DFT-r2SCAN gives SbTeI (Pnma, #62) a density ρ of 5.53 g/cm³, an E_compound − E_competing phases of -24 meV/atom and a cohesive energy (E_coh) of 2.29 eV per atom. Measurements on it find a density of 5.96 g/cm³ (298 K, X-ray). DFT-r2SCAN predicts that BaCuScTeS2 (Cmcm, #63) has a density ρ of 4.76 g/cm³, an E_compound − E_competing phases of 83 meV/atom and a cohesive energy (E_coh) of 4.66 eV per atom.